According to harmonic transition-state theory on RPBE//rev-vdW-DF2, the reaction HCOOH* → HCO* + OH* on Ru(0001) precovered with 0.6 cymene per nm² (1.59 nm² cell, cymene: p-cymene) (remark: an adsorbed state may be short-lived) has a log10 of the reverse rate coefficient in s⁻¹ per surface site at 300 °C, for unit coverages of the reacting species of 5.4. According to harmonic transition-state theory on optB88-vdW//rev-vdW-DF2, the reaction Rh(MeCp)* + H* → Rh* + MeCpH* on Rh(100) (MeCpH: 1-methylcyclopentadiene) (remark: the same calculation in rev-vdW-DF2 missed its lab check on barriers; the saddle is only one stage's, and another may be higher; the barrier may be far too high, as the path may not begin at the reactant's lowest pose; DFT didn't follow the whole path) has a log10 of the reverse rate coefficient in s⁻¹ per surface site at 300 °C, for unit coverages of the reacting species of 5.9.